Calculated properties

Crystal; Symmetry; System; Functional; Result
orthorhombic ordered Ti0.8Zr0.2N; Immm; -; DFT (PBE); calculated energy gap 0.0 eV
hexagonal Cr3Fe3Sn2; P-6m2; uniaxially strained by -2% along [0001]; PET-OMat-S (machine-learned potential); "strain energy E_s 4.296 meV per atom; σ (uniaxial, tension positive) -5.023 GPa"